dried amorphous SiO2, with strained, exposed Si and 1.4 free OH per nm², N atom (in C9H24N3Zr; bonded to 2 C and Zr, and to Si of the surface) of reacted Zr(NEtMe)4 (split into C9H24N3Zr (on O and Si) and C3H8N (on Si)), coverage 0.69 per nm² by r²SCAN+rVV10 (remark: one small patch, and a learned potential made the glass; the surface is metastable, as it has a lower form; other products may be lower) -> minimum bond distance r_min(N–C) 1.49 Å, longest N–C bond length 1.50 Å, internuclear distance of the nitrogen-zirconium bond 2.51 Å, adsorbate–surface N–Si bond length 1.78 Å, height above the topmost non-hydrogen atom of the adsorbate-free surface 0.2 Å
Ru(0001), with a quarter layer of O in hcp hollows (2×2), N atom (bonded to 2 C and Hf, and to Ru of the surface) of intact adsorbed HfCp(NMe2)3, coverage 0.99 per nm² by r²SCAN+rVV10 -> minimum bond distance r_min(N–C) 1.46 Å, longest N–C bond length 1.47 Å, internuclear distance of the nitrogen-hafnium bond 2.36 Å, adsorbate–surface N–Ru bond length 2.23 Å, height above the topmost non-hydrogen atom of the adsorbate-free surface 1.3 Å